DFT results

formula  case  theory  remark  minimum energy thermochemically required for the reaction at 0 K [eV]
gas-phase dissociative ionization e⁻ + nPr → C2H4 + CH3⁺ + 2 e⁻  parent molecule: propyl radical  B2GP-PLYP-D3(BJ)//ωB97X-D3(BJ)  not checked against measurements  10.75